Simulation summary

r2SCAN run on Sr12Au5N2 (space group C2/m, monoclinic) finished: average Bader volume per Sr atom = 25.3 Å³, average Bader volume per Au atom = 57.8 Å³, average Bader volume per N atom = 24.2 Å³
r2SCAN run on PdCuAu (space group I4mm, tetragonal) finished: ε1 at 633 nm = -9.2, imaginary part of the relative permittivity at 633 nm = 16
HSE06 run on Rb2TiVS4 (space group Fddd, orthorhombic) finished: calculated band gap = 1.70 eV
r2SCAN+rVV10 run on CeEuTe4 (space group P4mm, tetragonal) finished: μ_Ce = 0.97 μ_B, μ_Eu = 6.72 μ_B
r2SCAN+rVV10 run on NpTe2Br2 (space group C2/m, monoclinic) finished: V/N = 34.6 Å3/atom
r2SCAN run on K3NpO2F5 (space group I4_1/amd, tetragonal) finished: splitting between the top valence band and the next same-spin band = 0.00 eV, separation of the valence-band edges of the two spin channels = 1.20 eV
r2SCAN+rVV10 run on Bi2OS2 (space group P4/nmm, tetragonal) finished: average Bader volume per Bi atom = 20.7 Å³, average Bader volume per O atom = 12.0 Å³, average Bader volume per S atom = 27.5 Å³
r2SCAN run on ZrCu6In6 (space group Immm) finished: abs. cross section per particle volume (small sphere in water, 400–700 nm) = 10 μm²/μm³, abs. cross section per particle volume (small sphere in water, 700–1350 nm) = 4.7 μm²/μm³
r2SCAN run on Ca8P5Se (space group I-4, tetragonal) finished: ε1 at 633 nm = 7.0, imaginary part of the relative permittivity at 633 nm = 0.14
r2SCAN run on Mg2PdAg5 (space group Pbam, orthorhombic) finished: λ_dip (reflectance) = 430 nm, reflectance at the dip minimum = 40 %
r2SCAN run on KLiSiAs2 (space group C2/m, monoclinic) finished: closest Si–As contact distance = 2.34 Å, closest Li–As contact distance = 2.47 Å, closest K–As contact distance = 3.36 Å
r2SCAN+rVV10 run on anticotunnite Cs2S finished: electron mass parallel to the c-axis = 0.34 m0, electron effective mass along b = 0.34 m0, a-axis electron effective mass = 0.40 m0
r2SCAN run on BaPd2GaSn (space group P4/nmm, tetragonal) finished: density = 7.76 g/cm^3
r2SCAN run on Tm4Ni2InGe4 (space group C2/m) finished: intensity reflection coefficient at 450 nm = 47 %, intensity reflection coefficient at 550 nm = 51 %, intensity reflection coefficient at 633 nm = 51 %, intensity reflection coefficient at 650 nm = 51 %
r2SCAN run on EuRh3B2 (space group P6/mmm) finished: imaginary dielectric function ε2 (interband only) at 3 eV = 11, imaginary dielectric function ε2 (interband only) at 5 eV = 7.6
r2SCAN run on LaRh2GeBi (space group P4/nmm, tetragonal) finished: Ge 4s orbital occupancy per atom = 1.3, centre of gravity of the occupied Ge 4s states with respect to the Fermi energy = -8.93 eV, Ge 4p orbital occupancy per atom = 2.7, centre of gravity of the occupied Ge 4p states with respect to the Fermi energy = -3.08 eV, Bi 6s orbital occupancy per atom = 1.6, centre of gravity of the occupied Bi 6s states with respect to the Fermi energy = -11.65 eV
r2SCAN run on PdIn6Ga2O8 (space group Fm-3m) finished: principal component of the electric field gradient at the palladium site = 0.00 ×10²¹ V/m², principal component of the electric field gradient at the indium site = -13.5 ×10²¹ V/m², quadrupole asymmetry parameter for indium = 0.00, modulus of the indium nuclear quadrupole coupling e²Qq/h = 253 MHz, In NQR frequency ν_NQR (highest line) = 42.1 MHz, principal component of the electric field gradient at the gallium site = 0.00 ×10²¹ V/m²
r2SCAN run on Pd3Pt3Cu2 (space group Pmmm, orthorhombic) finished: average Pd Bader charge = 0.00 e, average Pt Bader charge = -0.28 e, average Cu Bader charge = 0.42 e
r2SCAN run on YAg5Se4 (space group Immm, orthorhombic) finished: a-axis electron effective mass = 0.039 m0, electron mass parallel to the c-axis = 0.12 m0, electron effective mass along b = 0.15 m0
r2SCAN run on Mg2PdPt6 (space group P4_2/mnm, tetragonal) finished: intensity reflection coefficient at 450 nm = 63 %, intensity reflection coefficient at 550 nm = 66 %, intensity reflection coefficient at 633 nm = 67 %, intensity reflection coefficient at 650 nm = 67 %
r2SCAN run on LaPd4ZnAl2 (space group R-3m, rhombohedral) finished: average Bader volume per La atom = 22.8 Å³, average Bader volume per Pd atom = 22.6 Å³, average Bader volume per Zn atom = 10.8 Å³, average Bader volume per Al atom = 8.3 Å³
r2SCAN+U run on SrCa7Mn7TiO21 (space group P1, triclinic) finished: V/N = 12.0 Å3/atom
r2SCAN run on VCo3Ni12 (space group P4/mmm, tetragonal) finished: N(EF) = 1.15 per eV per atom
r2SCAN run on ScCo4Ag (space group F-43m, cubic) finished: magnetic moment per atom = 1.02 μB/atom
r2SCAN run on LaScGa2Al2 (space group P-3m1, trigonal) finished: N(EF) = 0.54 per eV per atom
r2SCAN+rVV10 run on SrSnSe2 (space group Pmc21) finished: electron effective mass along b = 0.15 m0, a-axis electron effective mass = 0.22 m0, electron mass parallel to the c-axis = 0.36 m0
r2SCAN run on Ti2FeSi2 (space group C2/m, monoclinic) finished: 44 component of the elastic stiffness tensor in Voigt notation = 106 GPa, 55 component of the elastic stiffness tensor in Voigt notation = 97.7 GPa, 66 component of the elastic stiffness tensor in Voigt notation = 116 GPa, 15 component of the elastic stiffness tensor in Voigt notation = 1.6 GPa, 25 component of the elastic stiffness tensor in Voigt notation = 5.1 GPa, 35 component of the elastic stiffness tensor in Voigt notation = 12.0 GPa
r2SCAN run on PrCdGa (space group P-62m, hexagonal) finished: imaginary dielectric function ε2 (interband only) at 3 eV = 15, imaginary dielectric function ε2 (interband only) at 5 eV = 7.8
r2SCAN run on Ca2YAu6 (space group C2/m) (remark: elastically unstable) finished: density = 11.7 g/cm^3
r2SCAN+rVV10 run on Tl2ZrBr5F (space group I4mm, tetragonal) finished: E_hull = 63 meV/atom, cohesive energy (E_coh) = 3.74 eV atom⁻¹, density = 5.63 g/cm^3, formation energy with SOC = -1.588 eV atom⁻¹
r2SCAN run on BaMgZn4Al2 (space group R-3m, rhombohedral) finished: imaginary dielectric function ε2 (interband only) at 0.5 eV = 48, imaginary dielectric function ε2 (interband only) at 0.75 eV = 39, imaginary dielectric function ε2 (interband only) at 1 eV = 42, imaginary dielectric function ε2 (interband only) at 1.25 eV = 38, imaginary dielectric function ε2 (interband only) at 1.5 eV = 31, imaginary dielectric function ε2 (interband only) at 2 eV = 26
r2SCAN+rVV10 run on CaMnC (space group P4/nmm, tetragonal) finished: λ_dip (reflectance) = 400 nm, reflectance at the dip minimum = 23 %